Simulation summary

baddeleyite-type HfO₂, Ti_Hf-Zr_Hf, charge -1, spin 1/2, about C1 symmetry, nucleus: O with 2 Hf at 2.03 to 2.04 Å and 1 Ti at 2.06 Å, 2.06 Å from the atom with the most spin; r2SCAN on HSE06 geometries; quadrupole coupling eQVzz/h of ¹⁷O: 0.48 MHz; net spin on the atom (in its Voronoi cell): -0.004 electrons